Relaxed structures from a DFT study of Mn on Ga's site at the perfect screw dislocation in GaAs (F-43m)

They can include metastable forms and reference structures, such as a clean host or a free molecule. Learned potentials proposed many of the starting structures, and made any amorphous part.

The defect in the dipole's cell (As288Ga287Mn, net moment 4 μB), relaxed in r2SCAN:
576
Lattice="21.2493 -19.6576 2.0034 20.655 19.6576 -2.0062 0 0 16.0337" pbc="T T T"
Ga 30.107 10.233 -0.966
As 13.845 9.34 -0.751
Ga 13.841 6.887 -0.681
As 27.776 9.467 -0.748
As 25.465 6.184 -0.559
Ga 16.158 10.175 -0.597
Ga 23.125 10.261 -0.563
As 16.157 12.63 -0.558
Ga 25.43 13.559 -0.588
As 18.512 6.122 -0.506
Ga 20.822 6.964 -0.486
As 20.812 9.42 -0.526
As 23.115 12.718 -0.501
Ga 18.464 13.473 -0.468
Ga 18.541 3.67 -0.363
As 18.438 15.927 -0.316
Ga 20.738 16.785 -0.289
Ga 40.718 0.398 0.039
As 20.659 19.233 -0.021
Ga 5.788 0.484 0.113
Ga 30.002 0.536 0.333
Ga 14.123 -2.955 0.378
Ga 27.96 -2.811 0.416
As 5.688 2.924 0.384
Ga 35.976 3.603 0.441
As 33.67 2.726 0.616
Ga 8.004 3.697 0.617
As 11.854 -3.882 0.693
As 8.01 6.164 0.727
As 30.396 -6.963 0.81
Ga 11.812 -6.298 0.774
Ga 31.287 6.952 0.913
As 10.337 9.404 0.97
As 31.292 9.411 0.988
As 9.46 -6.969 1.123
Ga 10.33 6.942 1.056
Ga 32.718 -6.205 1.163
As 28.942 6.248 1.224
Ga 12.669 10.172 1.207
As 32.621 -3.756 1.312
As 12.727 2.785 1.326
Ga 28.953 3.823 1.299
Ga 26.616 10.281 1.298
As 15.019 6.09 1.37
As 17.326 9.377 1.426
As 24.297 9.455 1.425
As 26.616 12.743 1.369
Ga 14.986 13.448 1.432
Ga 7.039 -2.767 1.53
Ga 15.031 3.632 1.517
As 21.992 6.155 1.526
Ga 17.334 6.921 1.474
Ga 24.303 6.999 1.453
Ga 19.639 10.217 1.478
As 19.626 12.672 1.532
Ga 21.935 13.515 1.528
As 4.738 -3.639 1.59
Ga 34.962 -2.95 1.634
As 26.661 2.909 1.579
As 10.711 -0.567 1.658
As 19.712 2.85 1.678
Ga 22.014 3.7 1.665
As 21.898 15.968 1.688
As 34.848 -0.501 1.945
Ga 12.945 0.369 1.914
Ga 26.603 0.443 1.892
As 17.503 -0.454 2.019
As 24.338 -0.396 1.975
Ga 2.282 0.44 2.009
Ga 19.796 0.403 1.965
Ga 37.187 0.359 2.03
As 6.956 -0.332 2.097
As 20.003 -16.809 2.3
Ga 22.307 -15.954 2.311
As 22.197 -3.692 2.277
Ga 17.571 -2.905 2.269
Ga 24.499 -2.837 2.308
As 22.284 -13.498 2.444
As 19.922 -6.989 2.436
Ga 22.232 -6.144 2.436
As 15.27 -3.753 2.4
As 37.159 2.805 2.398
Ga 4.536 3.736 2.406
Ga 17.624 -12.746 2.494
Ga 24.597 -12.659 2.514
As 17.619 -10.288 2.543
As 24.596 -10.199 2.539
Ga 19.933 -9.446 2.489
Ga 15.28 -6.206 2.537
As 29.248 -3.584 2.472
As 15.308 -13.588 2.597
As 26.913 -6.895 2.583
Ga 10.611 -2.913 2.612
Ga 26.911 -9.353 2.667
Ga 29.241 -6.059 2.735
As 9.176 3.014 2.718
Ga 12.966 -9.478 2.762
As 12.97 -7.028 2.774
Ga 32.477 3.633 2.754
As 32.477 6.1 2.845
Ga 30.048 0.593 2.957
Ga 30.112 10.248 3.044
Ga 9.075 0.609 3.066
As 11.524 6.111 3.129
As 33.925 -7.035 3.187
Ga 8.289 -6.099 3.192
Ga 11.524 3.643 3.225
As 30.13 3.009 3.262
Ga 13.843 6.917 3.332
Ga 27.783 7.008 3.282
As 13.835 9.379 3.262
As 27.784 9.465 3.275
As 8.314 -3.628 3.364
Mn 31.509 -2.892 3.367
Ga 16.155 10.189 3.412
Ga 23.122 10.254 3.446
Ga 25.426 13.55 3.413
As 18.505 6.112 3.502
As 25.468 6.189 3.451
Ga 20.817 6.957 3.52
As 20.809 9.413 3.481
As 16.148 12.645 3.452
As 23.113 12.709 3.505
Ga 18.458 13.484 3.544
As 36.224 -3.755 3.588
As 16.219 2.81 3.58
Ga 18.53 3.656 3.646
Ga 25.49 3.735 3.568
Ga 38.525 -2.905 3.704
Ga 3.543 -2.832 3.653
As 23.187 2.889 3.687
As 18.426 15.939 3.698
Ga 20.727 16.792 3.726
As 27.901 -0.319 3.873
As 38.449 -0.454 3.963
As 3.385 -0.393 3.995
As 20.961 -0.423 3.992
Ga 16.264 0.371 3.962
Ga 23.239 0.439 3.963
Ga 40.743 0.403 4.01
As 20.634 19.241 4.003
As 13.936 -0.483 4.065
Ga 33.848 0.345 4.104
Ga 5.652 0.442 4.077
As 23.482 -16.768 4.29
Ga 18.818 -16.005 4.335
As 18.739 -3.727 4.287
Ga 21.039 -2.873 4.254
Ga 18.762 -6.181 4.435
As 25.717 -3.635 4.364
Ga 14.078 -2.927 4.386
Ga 28.033 -2.755 4.382
As 5.71 2.911 4.393
As 18.798 -13.547 4.477
As 25.766 -13.467 4.524
Ga 21.112 -12.699 4.457
As 21.106 -10.241 4.494
Ga 23.422 -9.397 4.527
As 16.454 -7.023 4.526
As 23.416 -6.939 4.463
Ga 25.733 -6.092 4.547
As 31.619 -0.588 4.464
Ga 35.978 3.625 4.467
Ga 14.145 -12.764 4.647
Ga 16.457 -9.477 4.564
Ga 28.08 -12.643 4.691
As 14.146 -10.312 4.715
As 28.085 -10.186 4.693
As 11.744 -3.662 4.678
As 33.671 2.777 4.661
Ga 7.998 3.838 4.675
As 7.989 6.262 4.749
As 30.423 -6.926 4.814
Ga 11.759 -6.147 4.774
Ga 30.411 -9.391 4.913
Ga 31.283 6.938 4.914
As 10.339 9.428 4.975
As 31.289 9.4 4.989
As 9.451 -6.945 5.14
Ga 10.335 6.967 5.058
Ga 32.775 -6.228 5.163
As 28.963 6.162 5.245
Ga 12.663 10.204 5.234
As 32.881 -3.794 5.251
Ga 26.604 10.289 5.303
As 12.72 2.735 5.363
Ga 28.96 3.695 5.364
As 15.014 6.072 5.373
As 17.325 9.374 5.43
As 24.292 9.45 5.435
As 26.599 12.742 5.38
Ga 7.059 -2.808 5.504
Ga 15.029 3.608 5.532
As 21.987 6.156 5.534
Ga 17.33 6.915 5.482
Ga 24.298 6.993 5.463
Ga 19.639 10.216 5.485
As 19.631 12.673 5.535
Ga 14.986 13.449 5.455
Ga 21.942 13.52 5.533
As 4.745 -3.654 5.59
Ga 35.132 -2.943 5.639
As 26.643 2.926 5.591
Ga 9.039 0.558 5.671
As 19.711 2.85 5.682
Ga 22.014 3.703 5.668
As 21.91 15.976 5.69
Ga 19.779 0.4 5.94
Ga 26.743 0.487 5.862
As 17.498 -0.462 5.965
As 35.144 -0.492 5.964
As 6.831 -0.387 6.026
As 24.44 -0.379 5.981
Ga 37.383 0.387 6.036
Ga 12.85 0.329 6.129
Ga 2.275 0.44 6.054
As 20.007 -16.807 6.301
Ga 22.31 -15.958 6.312
As 22.222 -3.681 6.288
Ga 17.561 -2.91 6.262
Ga 24.531 -2.822 6.318
As 22.289 -13.503 6.449
As 19.931 -6.981 6.448
Ga 22.244 -6.136 6.446
As 15.262 -3.762 6.38
As 37.199 2.82 6.4
Ga 4.531 3.732 6.388
Ga 17.628 -12.737 6.506
Ga 24.6 -12.659 6.522
As 24.594 -10.204 6.546
Ga 19.938 -9.438 6.5
Ga 15.277 -6.215 6.531
As 29.25 -3.636 6.549
As 15.313 -13.572 6.617
As 17.624 -10.278 6.556
As 26.91 -6.919 6.59
As 9.17 2.873 6.649
Ga 12.961 -9.483 6.735
Ga 26.913 -9.377 6.669
As 12.96 -7.028 6.721
Ga 29.231 -6.094 6.754
Ga 10.607 -3.014 6.825
Ga 32.433 3.642 6.799
As 32.46 6.107 6.86
As 31.66 -0.566 7.001
Ga 30.107 10.233 7.049
As 10.694 -0.589 7.081
As 11.507 6.107 7.128
As 33.911 -6.993 7.245
Ga 8.267 -6.106 7.213
Ga 31.593 -3 7.152
Ga 11.479 3.644 7.197
Ga 13.838 6.895 7.33
Ga 27.773 7.02 7.257
As 13.841 9.352 7.256
As 27.776 9.466 7.267
As 8.269 -3.649 7.405
As 30.124 2.873 7.353
Ga 16.157 10.177 7.42
Ga 25.429 13.558 7.43
As 18.512 6.123 7.511
As 25.466 6.182 7.457
Ga 20.823 6.964 7.531
As 20.811 9.42 7.491
Ga 23.125 10.261 7.454
As 16.156 12.632 7.46
As 23.114 12.719 7.517
As 36.245 -3.759 7.645
As 16.242 2.814 7.595
Ga 25.484 3.728 7.604
Ga 18.464 13.475 7.55
Ga 38.533 -2.903 7.742
Ga 3.559 -2.825 7.656
As 23.178 2.888 7.692
Ga 18.541 3.67 7.653
As 18.448 15.929 7.712
Ga 20.743 16.785 7.735
Ga 33.825 0.344 7.9
Ga 23.228 0.437 7.935
As 38.453 -0.456 8.035
As 3.484 -0.381 8.008
As 20.933 -0.42 7.983
As 27.788 -0.382 7.965
Ga 16.427 0.379 7.964
As 20.662 19.234 7.997
As 14.186 -0.505 8.052
Ga 40.733 0.405 8.052
Ga 5.787 0.484 8.13
As 23.474 -16.766 8.301
Ga 18.841 -15.984 8.343
As 18.727 -3.72 8.289
Ga 21.03 -2.868 8.252
Ga 18.754 -6.176 8.441
As 25.71 -3.653 8.383
Ga 14.121 -2.955 8.394
Ga 29.985 0.57 8.366
As 5.688 2.923 8.4
As 18.812 -13.533 8.484
As 25.766 -13.47 8.535
Ga 21.121 -12.693 8.462
As 21.112 -10.239 8.502
Ga 23.424 -9.399 8.536
As 16.442 -7.015 8.535
As 23.416 -6.945 8.473
Ga 28.027 -2.804 8.453
Ga 35.985 3.616 8.46
Ga 16.448 -9.472 8.573
Ga 25.731 -6.107 8.555
As 33.678 2.748 8.639
Ga 8.003 3.697 8.633
Ga 14.131 -12.747 8.66
Ga 28.073 -12.628 8.736
As 14.126 -10.284 8.723
As 28.079 -10.178 8.72
As 11.852 -3.882 8.708
As 8.009 6.163 8.743
As 30.407 -6.939 8.834
Ga 11.811 -6.298 8.79
Ga 30.411 -9.403 8.933
Ga 31.287 6.956 8.93
As 10.335 9.401 8.986
As 31.292 9.414 9.004
As 9.46 -6.969 9.139
Ga 10.329 6.941 9.071
Ga 32.715 -6.144 9.207
As 28.94 6.258 9.243
Ga 12.667 10.17 9.218
As 32.705 -3.664 9.314
As 12.726 2.784 9.34
Ga 28.951 3.837 9.326
Ga 26.617 10.28 9.315
As 15.017 6.09 9.38
As 17.325 9.377 9.442
As 24.297 9.455 9.442
As 26.616 12.742 9.385
Ga 7.037 -2.767 9.548
Ga 15.03 3.632 9.529
As 21.992 6.155 9.542
Ga 17.332 6.921 9.49
Ga 24.303 6.999 9.469
Ga 19.637 10.216 9.495
Ga 14.981 13.447 9.45
Ga 21.934 13.515 9.546
As 4.735 -3.639 9.609
Ga 35.033 -2.926 9.623
As 26.663 2.908 9.598
As 19.625 12.672 9.55
As 10.71 -0.568 9.674
As 19.712 2.85 9.694
Ga 22.014 3.699 9.681
As 21.895 15.967 9.713
Ga 12.944 0.369 9.929
Ga 26.603 0.439 9.913
As 17.503 -0.454 10.034
As 34.896 -0.481 9.955
As 24.336 -0.396 9.993
Ga 2.283 0.439 10.027
Ga 19.796 0.403 9.98
Ga 37.22 0.376 10.041
As 6.953 -0.333 10.114
As 20.01 -16.803 10.315
Ga 22.312 -15.951 10.327
As 22.199 -3.691 10.29
Ga 17.57 -2.905 10.281
Ga 24.501 -2.836 10.32
As 15.269 -3.752 10.414
As 37.171 2.817 10.415
Ga 4.534 3.731 10.423
As 22.286 -13.497 10.46
Ga 17.628 -12.741 10.511
Ga 24.597 -12.66 10.53
Ga 19.935 -9.443 10.505
As 19.923 -6.987 10.451
Ga 22.233 -6.144 10.45
As 15.312 -13.578 10.614
As 17.621 -10.283 10.559
As 24.595 -10.202 10.556
As 26.912 -6.903 10.607
Ga 15.28 -6.206 10.552
As 29.268 -3.622 10.602
Ga 10.611 -2.914 10.628
Ga 26.908 -9.358 10.685
As 9.174 3.011 10.735
Ga 12.967 -9.476 10.779
As 12.97 -7.027 10.79
Ga 29.242 -6.093 10.78
Ga 32.476 3.641 10.776
As 32.477 6.106 10.862
Ga 30.018 0.614 10.952
Ga 9.073 0.607 11.083
As 11.522 6.106 11.144
Ga 30.112 10.249 11.061
As 33.922 -7.038 11.203
Ga 8.289 -6.099 11.208
Ga 11.523 3.639 11.241
As 30.127 3.018 11.288
Ga 13.843 6.909 11.344
Ga 27.781 7.012 11.302
As 13.836 9.367 11.271
As 27.783 9.467 11.293
As 8.314 -3.629 11.381
Ga 31.56 -2.913 11.375
Ga 16.152 10.186 11.429
Ga 25.427 13.549 11.43
As 18.504 6.111 11.518
As 25.467 6.189 11.468
Ga 20.816 6.956 11.536
As 20.809 9.411 11.497
Ga 23.122 10.253 11.462
As 16.143 12.643 11.469
As 23.113 12.708 11.522
As 36.218 -3.757 11.608
As 16.217 2.81 11.595
Ga 25.488 3.735 11.585
Ga 18.453 13.482 11.562
Ga 38.519 -2.906 11.73
Ga 3.54 -2.834 11.675
As 23.185 2.889 11.704
Ga 18.529 3.655 11.662
As 18.408 15.937 11.727
Ga 20.714 16.79 11.751
As 27.898 -0.331 11.898
As 38.455 -0.455 11.982
As 3.382 -0.394 12.015
As 20.958 -0.423 12.008
Ga 16.263 0.371 11.977
Ga 23.235 0.44 11.98
Ga 40.746 0.402 12.029
As 20.628 19.239 12.025
As 13.935 -0.483 12.081
Ga 5.65 0.439 12.096
Ga 33.891 0.367 12.1
As 23.481 -16.77 12.307
As 18.734 -3.727 12.3
Ga 21.032 -2.872 12.263
Ga 18.827 -15.998 12.352
Ga 18.761 -6.181 12.45
As 25.685 -3.639 12.387
Ga 14.079 -2.927 12.401
Ga 27.987 -2.769 12.436
As 31.656 -0.574 12.351
As 5.707 2.907 12.411
As 18.802 -13.541 12.494
As 25.761 -13.474 12.541
Ga 21.114 -12.697 12.474
As 21.105 -10.241 12.511
Ga 23.419 -9.4 12.543
As 16.453 -7.022 12.542
As 23.409 -6.943 12.48
Ga 35.983 3.632 12.483
Ga 16.458 -9.476 12.581
Ga 25.723 -6.098 12.564
Ga 14.146 -12.761 12.665
Ga 28.075 -12.655 12.709
As 14.146 -10.309 12.732
As 28.075 -10.203 12.712
As 11.745 -3.662 12.694
As 33.679 2.784 12.675
Ga 7.996 3.831 12.693
As 30.409 -6.971 12.847
Ga 11.76 -6.147 12.791
As 7.986 6.253 12.767
Ga 30.401 -9.425 12.939
Ga 31.282 6.939 12.933
As 10.337 9.406 12.997
As 31.288 9.4 13.007
Ga 10.332 6.951 13.078
As 9.451 -6.945 13.157
Ga 32.761 -6.306 13.199
As 32.797 -3.892 13.294
As 28.961 6.164 13.265
Ga 12.668 10.161 13.255
Ga 26.604 10.29 13.322
As 12.72 2.734 13.381
Ga 28.957 3.698 13.385
As 15.013 6.071 13.39
As 17.325 9.372 13.445
As 26.6 12.741 13.397
Ga 7.06 -2.81 13.521
Ga 15.029 3.606 13.548
Ga 17.329 6.913 13.498
Ga 24.297 6.993 13.479
As 24.292 9.45 13.451
Ga 19.639 10.214 13.501
Ga 14.976 13.44 13.474
Ga 21.942 13.518 13.549
As 4.746 -3.656 13.608
Ga 35.061 -2.961 13.628
As 26.639 2.927 13.608
As 21.986 6.156 13.55
As 19.631 12.672 13.551
Ga 9.039 0.555 13.689
As 19.71 2.85 13.699
Ga 22.013 3.703 13.685
As 21.91 15.974 13.706
Ga 26.738 0.488 13.882
As 17.496 -0.461 13.982
As 35.131 -0.511 13.975
As 6.831 -0.389 14.044
As 24.434 -0.377 13.997
Ga 19.778 0.4 13.957
Ga 12.85 0.328 14.145
Ga 2.27 0.437 14.074
Ga 37.373 0.373 14.051
As 20.007 -16.809 14.319
Ga 22.309 -15.961 14.33
As 22.196 -3.684 14.302
Ga 17.561 -2.909 14.278
Ga 24.493 -2.822 14.329
As 15.262 -3.761 14.397
As 37.193 2.809 14.415
Ga 4.528 3.727 14.405
As 22.286 -13.506 14.467
Ga 17.63 -12.735 14.523
Ga 24.596 -12.665 14.539
Ga 19.937 -9.439 14.517
As 19.925 -6.983 14.465
Ga 15.277 -6.215 14.548
Ga 22.236 -6.139 14.461
As 15.316 -13.568 14.634
As 17.623 -10.278 14.573
As 24.587 -10.211 14.563
As 26.894 -6.933 14.606
As 29.204 -3.656 14.57
Ga 26.904 -9.389 14.686
As 12.96 -7.028 14.738
As 9.17 2.87 14.668
Ga 12.961 -9.482 14.753
Ga 29.213 -6.113 14.773
Ga 10.61 -3.015 14.842
Ga 32.43 3.637 14.815
As 32.459 6.103 14.876
As 31.645 -0.62 14.95
As 10.695 -0.59 15.098
As 11.508 6.102 15.149
Ga 8.268 -6.107 15.23
Ga 31.543 -3.054 15.188
Ga 11.48 3.64 15.217
As 33.921 -7.052 15.256
Ga 27.773 7.02 15.276
As 8.272 -3.65 15.422
As 30.125 2.854 15.364
As 16.242 2.815 15.613
Ga 25.481 3.729 15.62
As 36.173 -3.766 15.658
Ga 3.559 -2.825 15.672
As 23.175 2.888 15.71
Ga 38.484 -2.911 15.763
Ga 33.791 0.313 15.901
As 3.484 -0.382 16.026
As 20.93 -0.419 16.001
As 27.784 -0.382 15.978
Ga 16.428 0.379 15.983
Ga 23.225 0.437 15.952
As 14.186 -0.505 16.07
As 38.432 -0.464 16.058
As 23.47 -16.77 16.32
As 18.722 -3.721 16.309
Ga 21.023 -2.868 16.273
Ga 18.836 -15.991 16.36
As 25.662 -3.661 16.383
As 18.808 -13.539 16.501
Ga 21.118 -12.698 16.48
As 21.107 -10.244 16.519
As 23.405 -6.951 16.49
Ga 18.751 -6.177 16.459
As 25.761 -13.475 16.553
Ga 16.447 -9.473 16.591
Ga 23.419 -9.404 16.553
As 16.44 -7.016 16.553
Ga 25.717 -6.111 16.567
Ga 14.13 -12.75 16.677
As 14.125 -10.286 16.741
As 28.071 -10.188 16.736
Ga 28.068 -12.636 16.753
Ga 30.403 -9.422 16.95
